DFT results

- Ti substituting for Si at the coincidence interface of C54 TiSi2(001) with Ru(0001), one antisite atom per 0.79 nm², matched at 1:3 surface cells, rotated by 29.9°, Ru strained by 2% and 1.4%, with a the shortest axis and c the longest: PBEsol (remark: not checked against measurements; an idealized interface, with no sites tried inside the Ru) solute segregation energy to the energetically preferred site from a substitutional site in bulk TiSi2 (negative if bound) -0.77 eV
- HfO2 (Pca2₁) doped with Ti at 6.25% of the cation sublattice, (001) layer biaxially strained by -2%, one Hf30Ti2O64 quasirandom cell, no configurational averaging: PBEsol (remark: not checked against measurements) computed energy band gap (counting any defect levels) 3.02 eV
- InGaZnO4 (P2/m), Zn on Ga's site next to Zn on Ga's site, Ga and Zn ordered in rows, charge -1, spin 1/2, about Cs symmetry, nucleus: O with 1 Ga at 1.88 Å and 2 Zn at 1.94 to 1.97 Å, 2.81 Å from the atom with the most spin, mean of 2 alike: r²SCAN on HSE06 geometries oxygen-17 quadrupole coupling constant (QCC) 4.09 MHz, Voronoi atomic spin population ρ 0.037 electrons
- gaseous SiH3(StBu), name: (tert-butanethiolato)silane: r²SCAN-D4//ωB97X-D3(BJ) (remark: not checked against measurements; the ion is at best metastable) AEA -0.38 eV, vertical electron detachment energy of the anion 1.17 eV